Computed values

crystal & space group & theory & energy of mixing from Mg2Ge and Cd2Ge in the Fm-3m structure [meV/atom] \\
\hline
ordered Mg$_{1.5}$Cd$_{0.5}$Ge & Pn$\bar{3}$m & PBEsol & -7.307 \\